Calculated properties

When an ordered monolayer of the phosphonic acid C4H11O3P (R-PO(OH)2 → RPO3* + H2, R = butyl) on unmodified aluminum (111) (3.63 molecules per nm², 1 per cell) is calculated with rev-vdW-DF2 (remark: this kind of calculation missed its lab check), the ML thickness (top atom of uncoated substrate to top atom of film, leaving out H) is 6.8 angstrom.